DFT results

(210)-oriented pyrochlore Nd2Tc2O7 surface | DFT (r2SCAN) (remark: may be polar) | surface energy: 1.82 J/m^2
(12-32)-oriented PtBrCl surface in R-3m | r2SCAN+rVV10 | surface energy: 0.18 J/m^2
(116)-oriented AuAsN2 surface in I-42d | DFT (r2SCAN) (remark: perhaps lowered by a distortion) | surface energy: 0.40 J/m^2
(110)-oriented MgBeSn2P4 surface in I-4 | DFT (r2SCAN) | surface energy: 0.86 J/m^2
(001)-oriented Be2Ge2As3P surface in C2 | DFT (r2SCAN) | surface energy: 0.99 J/m^2
(001)-oriented Na2PdS2 surface in Cmc21 | DFT (r2SCAN) | surface energy: 0.31 J/m^2
TiBe4 in I4/mmm, (112) surface | DFT (r2SCAN) | surface energy: 2.32 J/m^2
TaFePt2 in I4/mmm, (111) surface | DFT (r2SCAN) | surface energy: 2.56 J/m^2
(120)-oriented Cr4Al surface in I4/m | DFT (r2SCAN) (remark: may be polar) | surface energy: 2.45 J/m^2
CdCrO4 in Cmcm, (011) surface, no spin | DFT (r2SCAN) | surface energy: 0.45 J/m^2
(110)-oriented LT-ZrMo2O8 surface | DFT (r2SCAN) | surface energy: 0.56 J/m^2
(0001)-oriented ErAgTe2 surface in P3m1 | DFT (r2SCAN) (remark: may be polar) | surface energy: 0.33 J/m^2
(11-1)-oriented Ca7CuV8O16 surface in C2 | DFT (r2SCAN) | surface energy: 1.26 J/m^2
Li10Zn4O9 in P42/nmc, (211) surface | DFT (r2SCAN) | surface energy: 1.08 J/m^2
(10-2)-oriented Bi4Sb3Te surface in Pm | r2SCAN+rVV10 | surface energy: 0.40 J/m^2
(100)-oriented CsTaN2 surface in I-42d | DFT (r2SCAN) | surface energy: 1.56 J/m^2